MgO, C_O defect, charge +1, spin 3/2, about Oh symmetry, nucleus: Mg with 5 O at 1.98 to 2.10 Å and 1 C at 2.25 Å, 2.25 Å from the atom with the most spin, mean of 6 alike by r2SCAN on HSE06 geometries -> quadrupole coupling eQVzz/h of ²⁵Mg 0.01 MHz, net spin on the atom (in its Voronoi cell) 0.042 electrons